DFT (PBEsol) predicts that Hf4Zr4SiCN6 (P2/m) (remark: doubtful: it includes the strain energy of another functional's geometry) has an E_mix (ref. Hf2Zr2CN3 and Hf2Zr2SiN3, both R-3m) of 114.6 meV per atom.